Calculated properties

an anatase TiO₂/GeO₂ (100) superlattice (1 and 1 cation planes in turn, stress-free, space group P21/m, the ideal anatase cell's axes) was studied in PBEsol on r²SCAN+rVV10 geometries (remark: not checked against measurements), where its mean Born effective charge of Ge along a equals 4.21 e, its mean Born effective charge of Ge along b equals 4.26 e, its mean Born effective charge of Ge along c equals 4.65 e, its mean Born effective charge of Ti along a equals 6.00 e, its mean Born effective charge of Ti along b equals 6.37 e and its mean Born effective charge of Ti along c equals 4.70 e.

Within TASK on r²SCAN geometries, SnO₂ (tetragonal, P42/mnm) with 4.17% Nb occupancy of the Sn site (1.1×10²¹ cm⁻³) (neutral dopants on a regular lattice, r2SCAN cell of the dopant-free crystal, SOC off) (remark: the same calculation in HSE06 missed its lab check; dopant states pin the Fermi level, so the carrier count is an estimate) is found to have an optical effective mass along c (undoped host with as many electrons in rigid bands) of 0.253 m_e and an optical effective mass perpendicular to c (undoped host with as many electrons in rigid bands) of 0.308 m_e.

H loss from cyclo[C(CCH)CHCHCHCHCH]* to the surface, giving cyclo[C(CCH)CCHCHCHCH]* + H*, on Mo(110) was studied in RPBE//rev-vdW-DF2, where its activation barrier from the adsorbed reactant equals 1.06 eV and its energy of the transition state relative to the gas-phase reactant equals -2.44 eV.

Within rev-vdW-DF2//r²SCAN+rVV10, the reaction Ge2H6(g) → GeH3* + GeH3* (dissociative adsorption) at two neighbouring rebonded atoms at a step's foot (bare Si and bare Si) on otherwise H-passivated Si(001)-2×1 surface with rebonded SB steps (surface cell area 4.73 nm²) (remark: not checked against measurements; other bonds change too; the product isn't quite the equation's) is found to have a reaction energy (from the separated reactants to the product) of -1.53 eV.

the gas-phase dissociative electron attachment e⁻ + InEt2(hmds) → InEt(hmds) + C2H5⁻ (hmds: bis(trimethylsilyl)amido) was studied in B2GP-PLYP-D3(BJ)//ωB97X-D3(BJ) (remark: not checked against measurements), where its thermochemical threshold energy at 0 K equals 2.77 eV.

A surface Zr atom (bonded to 6 O and H; 1.3 Å below the adsorbate-free surface's top heavy atom) beside reacted B2H6 (rearranged) on hydroxylated monoclinic ZrO2(-111), with 4.5 bridging OH per nm² (coverage 0.75 per nm²) was studied in r²SCAN+rVV10 (remark: other products may be lower), where its shortest bond length Zr-O equals 2.01 Å, its longest bond length Zr-O equals 2.30 Å and its bond length Zr-H equals 2.28 Å.

Within HISS + transition-state theory with a kT/h prefactor, a vacant O site near the interface of SiO₂ on the (001) surface of Si₀.₇₅Ge₀.₂₅ strained to Si (2.0 Å into the amorphous SiO2 from interface 1, total charge 0, reaction: Si-Si + H2 → Si-H + H-Si) (remark: one path at one site in one model; may include a change elsewhere in the stack; the reactants have a lower arrangement; not checked against measurements) is found to have a log10 of the zero-point-corrected forward rate per second (at 125 °C) of -11.0 and a log10 of the zero-point-corrected forward rate per second (at 400 °C) of -1.0.

An interstitial nitrogen atom (Nᵢ) in PdAl (space group P2₁3, #198) was studied in RPBE (remark: not checked against measurements), where its formation energy relative to that of N's most stable site (extreme Pd-rich limit, where a native defect costs no energy) equals 0.00 eV, its formation energy relative to that of N's most stable site (extreme Al-rich limit, where a native defect costs no energy) equals 0.26 eV and its formation energy relative to that of N's most stable site (chemical potentials midway between their two extremes) equals 0.00 eV.

Within PBE0-D3(BJ) on r²SCAN+rVV10 geometries, the reaction Si-O + HF → Si-F + H-O of one molecule with one Si-O bond in amorphous fluorinated silicon oxide (SiOF) with 7 at.% fluorine (simulation cell Si₃₆F₈O₆₈) (representative scissile bond of 1.62 Å, attacked Si center 4-fold coordinated by O, departing O 2-fold by Si with a bond angle of 142°) (remark: barely checked against measurements; the glass is a bond-switching model; probably about 0.2 eV too low, to judge by coupled cluster on molecules) is found to have a transition-state energy (relative to the free gas and the empty glass) of 1.10 eV and an activation barrier (from the molecule's lowest state beside the bond) of 1.51 eV.

Pd migration by the vacancy mechanism in fcc Ir (space group Fm-3m) (path: the lowest for long-range travel, on Ir's site, paired with a vacancy of Ir) was studied in DFT-PBEsol, where its migration barrier equals 2.78 eV.

the gas-phase reaction TaHF4 → TaF3 + HF was studied in ωB97M(2)//PBE0-D3(BJ) (remark: not checked against measurements), where its reaction enthalpy at 298 K equals 277.2 kJ/mol.

Within LDA on PBEsol geometries, randomly distributed O interstitials in Ni₂Si (space group Pnma, #62) (N_defects/N_sites = 3.1/100) is found to have a density of states at the Fermi level of 0.42 states/(eV atom).